Ti$_4$Co$_{16}$CuNi$_3$ (P$\bar{4}$3m) by PBEsol => near-Fermi-level density of states (DOS, window half-width ≈ 0.4 eV) 1.322 states/eV per atom, near-E$_F$ spin polarization -58.39 %, highest spin magnetic moment among all atomic sites 1.308 μB, TiCo$_4$Cu–TiCo$_4$Ni mixing energy (F$\bar{4}$3m endmembers as reference) -0.488 meV atom⁻¹
MgYLuNi$_9$ (R3m) by HSE06 => calculated band-gap energy 0.0 eV
Heusler MnCu$_2$In, (110) face, 8.6 Å slab by PBEsol => net magnetic moment μ 1.0 μ_B/atom
Mg$_2$Pd$_5$Al (Pbam) by EAM (force field) (remark: doubtful: it relaxed to a cell whose proportions differ from the given one's by over 8%) => mean atomic volume 16 Å^3/atom